Simulation summary

crystal & space group & case & theory & density of states within about 0.2 eV of the Fermi level [states/eV per atom] & largest spin moment on one atom [μB] & largest orbital moment on one atom, in size [μB] \\
\hline
tetragonal ScNbMnFe & #131 & +1.5% biaxial strain in the (001) plane & PBEsol+SOC & 0.963 & 0.429 & 0.018 \\